DFT results

Zn4HgSe2STe2 in R3m | PET-OMAD-S (machine-learned potential) (remark: doubtful: the cell and its end members may not have kept one structure) | mixing energy relative to HgZn4Se3Te2 and HgZn4S3Te2 in the R3m structure 3.443 meV per atom